{"formula": "CsTlSe", "sg": "No. 156", "xc": "HSE06 hybrid DFT", "theoretical energy band gap [eV]": 2.07}
{"formula": "Na₃VO₄", "sg": "No. 31", "xc": "r2SCAN meta-GGA", "V/N [A^3/atom]": 14.7}
{"formula": "Er2Ge2O7", "sg": "C2/m", "xc": "HSE06 hybrid DFT", "remark": "4f levels left out", "theoretical energy band gap [eV]": 5.98}
{"formula": "InPS₄", "sg": "No. 7", "xc": "r²SCAN, of the electrons alone, at long wavelengths", "optical anisotropy Δn": 0.048, "n": 2.338, "experiment": "InPS4 (I-4): refractive index 2.475 (at 546 nm, along c)"}